First-principles data

SnF$_4$(001), ligand transfer F* + BCl3 → Cl* + BFCl2, which hands Cl to a top Sn atom (originally bonded to 6 F; already with 1 Cl in place of as many F), 1.65 nm² cell | r²SCAN+rVV10 (remark: the product has a lower form) | Cl-Sn distance of the newly formed bond in the product: 2.53 Å